DFT results

compound  symmetry  functional  mean Bader effective charge Q<sub>B</sub> of Na [e]  mean Bader effective charge Q<sub>B</sub> of Ba [e]  mean Bader effective charge Q<sub>B</sub> of Pa [e]  mean Bader effective charge Q<sub>B</sub> of O [e]
NaBa3PaO6  R-3c  DFT-r2SCAN  0.86  1.55  2.80  -1.38